Simulation summary

r²SCAN ΔSCF on r²SCAN+rVV10 geometries gives a Ta atom (in a molecule with no bond to the surface; bonded to 5 N) of intact adsorbed Ta(NMe2)5 on clean NiAl(110) surface (coverage 1.08 per nm²) (remark: not checked against measurements; less sure for a transition metal in a compound) an initial-state part of the Ta 4f7/2 shift (relative to Ta bonded to 5 N in gaseous Ta(NMe2)5, after adding the adsorbate-free surface's work function) of 0.79 eV.
r2SCAN predicts that an In atom (bonded to 5 O; 2.58 Å from the defect) at interstitial H (charge +1; as a hydroxyl; nearest metals In at 2.6 Å, In at 2.6 Å, Zn at 2.7 Å, In at 2.8 Å and In at 3.3 Å) in amorphous oxide with a metal composition of In:Ga:Zn = 10:1:1 (remark: such values missed their lab check, which had only other elements; a learned potential made the glass) has a C_Q (e²qQ/h) of ¹¹⁵In of 246 MHz and an electric-field-gradient (EFG) asymmetry η of 0.40.
rev-vdW-DF2 on r²SCAN+rVV10 geometries gives one N2 molecule in glassy MgAl₂O₄ (at one cell's lowest site, centred 1.59 Å from the nearest atom of the undisturbed glass, closest contact N to Mg 2.27 Å) (remark: not checked against measurements; a learned potential made the glass; bonds of the glass change) a solution energy E_sol (gas-phase reference, negative = bound) of 1.02 eV.
r2SCAN predicts that NbAl₃ [I4/mmm, No. 139] (D022 structure, under a constant hydrostatic pressure of 8 GPa, in tension along [001], other stresses relaxed, stress and strain counted from the hydrostatic state) has a stiffness of the softest long-wavelength acoustic mode at a tensile strain of 15% of 40.7 GPa and a stiffness of the softest long-wavelength acoustic mode at a tensile strain of 17.5% of 31.9 GPa.